Computed values

formula; space group; functional; result
ZrSn2N4; Imma; the study of doping limits (r2SCAN+rVV10, against HSE06's band edges); upper limit of the Fermi level under n-type doping, measured down from the CBM -1.14 eV
enargite Cu3AsS4; -; the study of doping limits (r2SCAN, against HSE06's band edges); "upper limit of the Fermi level under n-type doping, measured down from the CBM 0.36 eV; Fermi-level limit for hole doping, measured upward from the top of the valence band -1.12 eV"
RbAuCl4; C2/c; the study of doping limits (r2SCAN+rVV10, against HSE06's band edges); upper limit of the Fermi level under n-type doping, measured down from the CBM -0.25 eV
cubic Sr6ZrO8; Fm-3m; the study of doping limits (r2SCAN, against HSE06's band edges); "upper limit of the Fermi level under n-type doping, measured down from the CBM -0.05 eV; Fermi-level limit for hole doping, measured upward from the top of the valence band 1.63 eV"
orthorhombic HgZn2O3; Fdd2; the study of doping limits (r2SCAN, against HSE06's band edges); "upper limit of the Fermi level under n-type doping, measured down from the CBM -1.32 eV; Fermi-level limit for hole doping, measured upward from the top of the valence band 0.61 eV"
monoclinic InGa3Se5; C2; the study of doping limits (r2SCAN+rVV10, against HSE06's band edges); upper limit of the Fermi level under n-type doping, measured down from the CBM 1.11 eV
orthorhombic W3Se4S2; Cmcm; the study of doping limits (r2SCAN+rVV10, against HSE06's band edges); upper limit of the Fermi level under n-type doping, measured down from the CBM -1.10 eV
cubic Cd4Be3Si3O12Te; P-43n; the study of doping limits (r2SCAN, against HSE06's band edges); upper limit of the Fermi level under n-type doping, measured down from the CBM 0.05 eV
monoclinic Hg2CdTe3; Cc; the study of doping limits (r2SCAN+rVV10, against HSE06's band edges); "upper limit of the Fermi level under n-type doping, measured down from the CBM -0.42 eV; Fermi-level limit for hole doping, measured upward from the top of the valence band -0.32 eV"
triclinic Sm3Re2O9; P-1; the study of doping limits (r2SCAN, against HSE06's band edges); "upper limit of the Fermi level under n-type doping, measured down from the CBM -0.43 eV; Fermi-level limit for hole doping, measured upward from the top of the valence band 0.01 eV; minimum of the electron and hole doping limits -0.43 eV"
orthorhombic TlAgS; Pnma; the study of doping limits (r2SCAN, against HSE06's band edges); upper limit of the Fermi level under n-type doping, measured down from the CBM 0.29 eV
monoclinic TiS3 (titanium trisulfide); P21/m; the study of doping limits (r2SCAN+rVV10, against HSE06's band edges); "upper limit of the Fermi level under n-type doping, measured down from the CBM -0.94 eV; Fermi-level limit for hole doping, measured upward from the top of the valence band -0.74 eV; minimum of the electron and hole doping limits -0.94 eV"
trigonal ordered GeTe0.25Se0.75; P3m1; the study of doping limits (r2SCAN+rVV10, against HSE06's band edges); upper limit of the Fermi level under n-type doping, measured down from the CBM 0.31 eV
cubic Ba6ZrO8; Fm-3m; the study of doping limits (r2SCAN, against HSE06's band edges); "upper limit of the Fermi level under n-type doping, measured down from the CBM -0.31 eV; Fermi-level limit for hole doping, measured upward from the top of the valence band 1.04 eV"
monoclinic CdIn3GeN5; P21; the study of doping limits (r2SCAN, against HSE06's band edges); "upper limit of the Fermi level under n-type doping, measured down from the CBM -1.72 eV; Fermi-level limit for hole doping, measured upward from the top of the valence band 2.25 eV"
tetragonal CuIn3P2Te2; P-4m2; the study of doping limits (r2SCAN+rVV10, against HSE06's band edges); "upper limit of the Fermi level under n-type doping, measured down from the CBM 0.10 eV; Fermi-level limit for hole doping, measured upward from the top of the valence band 0.06 eV"
Cd8SnSi3O16; C222; the study of doping limits (r2SCAN, against HSE06's band edges); upper limit of the Fermi level under n-type doping, measured down from the CBM -0.94 eV
rhombohedral Sb2Te2S; R-3m; the study of doping limits (r2SCAN+rVV10, against HSE06's band edges); "upper limit of the Fermi level under n-type doping, measured down from the CBM 0.04 eV; Fermi-level limit for hole doping, measured upward from the top of the valence band -0.37 eV"
Li3CuO2; P42/mcm; the study of doping limits (r2SCAN, against HSE06's band edges); "upper limit of the Fermi level under n-type doping, measured down from the CBM 2.52 eV; Fermi-level limit for hole doping, measured upward from the top of the valence band -1.85 eV"
monoclinic ordered CdSnSb1.5As0.5; C2; the study of doping limits (r2SCAN+rVV10, against HSE06's band edges); "upper limit of the Fermi level under n-type doping, measured down from the CBM -0.50 eV; Fermi-level limit for hole doping, measured upward from the top of the valence band -0.15 eV; minimum of the electron and hole doping limits -0.50 eV"
Mg4Te3S; Pmm2; the study of doping limits (r2SCAN+rVV10, against HSE06's band edges); "upper limit of the Fermi level under n-type doping, measured down from the CBM -0.47 eV; Fermi-level limit for hole doping, measured upward from the top of the valence band 0.14 eV"
In4SbAsP2; C2; the study of doping limits (r2SCAN+rVV10, against HSE06's band edges); "upper limit of the Fermi level under n-type doping, measured down from the CBM -0.85 eV; Fermi-level limit for hole doping, measured upward from the top of the valence band -0.44 eV"
GeSi7; I-42m; the study of doping limits (r2SCAN, against HSE06's band edges); "upper limit of the Fermi level under n-type doping, measured down from the CBM -1.27 eV; Fermi-level limit for hole doping, measured upward from the top of the valence band -1.38 eV"
monoclinic CuHgInTe3; Cm; the study of doping limits (r2SCAN+rVV10, against HSE06's band edges); "upper limit of the Fermi level under n-type doping, measured down from the CBM 0.13 eV; Fermi-level limit for hole doping, measured upward from the top of the valence band -0.05 eV; minimum of the electron and hole doping limits -0.05 eV"